Simulation summary

VNi2Ag (P4/mmm) was studied in r2SCAN+rVV10, where its cell volume per atom equals 12.6 Å3/atom.